DFT results

At the r2SCAN meta-GGA level, the (0001) surface plane of Mo2TaTi2 (R-3m) (film 13.9 angstroms in thickness) shows an average DOS within approximately ±0.2 eV of the Fermi level of 1.152 states/eV per atom. According to PBEsol+D3(BJ), the (001) surface plane of ZnCaP (C2/m) (film 18.8 angstroms in thickness) has an ionization potential of 3.02 eV. According to r2SCAN meta-GGA, the (100) surface plane of RuNiLaGe2 (I-4m2) (film 12.2 angstroms in thickness) has a γ_surf of 1.46 J m⁻². At the rSCAN level, a substitutional vanadium impurity at the Cr site in potassium bichromate (C2/c) (substitution level 1/8) shows a net spin magnetic moment per cell of 1 Bohr magnetons and a maximum site-projected spin moment of 0.692 Bohr magnetons. At the rev-vdW-DF2 level, W2S2TeSe (Imm2) shows an E_form of -0.59 eV/atom. According to WC, diaboleite (H4Pb2CuO4Cl2) has a maximum site-projected spin moment of 0.581 Bohr magnetons. At the GGA-PBEsol level, In5CPN3 (Cm) (remark: doubtful: the cells may differ in a second way, such as a distortion that only some of them made, so their differences needn't come from the stated change) shows a R(589 nm) of 35.51 %, a refractive index at 589 nm of 3.281, an optical constant k at λ = 589 nm of 1.423, a refractive index at 193 nm of 1.735 and an optical constant k at λ = 193 nm of 2.047. According to HSE06 hybrid DFT, a substitutional Ni impurity at the Pd site in CuAuPdSc (I-4m2) (substitution level 1/8) has a substitutional energy of 1.08 eV. At the optB88-vdW level, the (101) surface plane of In4AgZr5 (P4/mmm) (film 9.2 angstroms in thickness) (remark: doubtful: it includes the strain energy of another functional's geometry) shows a γ_surf of 1.69 J m⁻². At the GGA-PBEsol level, Ti3Tl3Cs6Br16Cl2 (Cm) (near configuration) shows a net spin magnetic moment per cell of 3 Bohr magnetons, a maximum site-projected spin moment of 0.875 Bohr magnetons and a binding energy Eb of the defect pair (negative for attraction) of 0.021 eV. According to r2SCAN meta-GGA, the (100) surface plane of Pd2BaSb2 (P4/nmm) (film 4.7 angstroms in thickness) has a γ_surf of 0.62 J m⁻². At the DFT-LDA level, a neutral Cu interstitial in H4MnO2Cl2 (C2/m) (36-atom cell) (remark: not the ground state) shows a net spin magnetic moment per cell of 19 Bohr magnetons and a maximum site-projected spin moment of 4.612 Bohr magnetons. According to HSE06 hybrid DFT, a substitutional Cd impurity at the Pd site (next to 4 Hf and 8 Pd) in Pd6HfSc (P4/mmm) (substitution level 1/24) (remark: doubtful) has a substitutional energy of 1.02 eV. At the r2SCAN+rVV10 level, a two-dimensional crystal of TlCaI3 (P21/m) (3 monolayers) shows an electron affinity of 2.60 eV. At the MS1 level, a substitutional Ba impurity at the La site (site 2 of 2) in ScYLa2O6 (Pm) (substitution level 1/8) shows a net spin magnetic moment per cell of 1 Bohr magnetons and a maximum site-projected spin moment of 0.161 Bohr magnetons. At the HSE06 hybrid DFT level, neutral antisite Pd on the Ag sublattice in Ag4PdSr (F-43m) (24-atom cell, μi = μi(pure element)) (remark: doubtful: it includes the strain energy of another functional's geometry) shows a defect formation enthalpy ΔHf of -0.62 eV.